compound, symmetry, case, functional, electron affinity χ [eV], lab value
gamma-CuI, F-43m, "(110) surface, 4.2 Å film", PBEsol, 2.65, CuI (F-43m): electron affinity = 3 eV
CdHgSTe, P3m1, "(11-20) surface, 8.7 Å film", LAK, 4.24, -
SiO2, -, "(0001) film, about 7 Å thick, with S for the outermost O", HSE06@PBE, 3.93, -
TeSe, "C2, No. 5", "(100) slab, 16.7 Å slab", PBE, 4.82, -